Simulation summary

| compound | symmetry | method | density of states N(E) averaged over approximately E_F ± 0.4 eV [states/eV per atom] |
|---|---|---|---|
| Ti2IrGe2 | C2/m | hybrid DFT (HSE06) | 0.412 |
| GaHf6Sb2 | #189 | HISS | 0.269 |